Simulation summary

1. ZrNi2Sn (space group P63/mmc): DFT (PBEsol) calculated VBM–CBM gap 0.0 eV [experimental value: ZrNi2Sn (Heusler, Fm-3m): band gap 0 eV (a metal, no gap)]
2. CdGePBi (space group I2₁2₁2₁): PBEsol+D3(BJ) calculated VBM–CBM gap 0.0 eV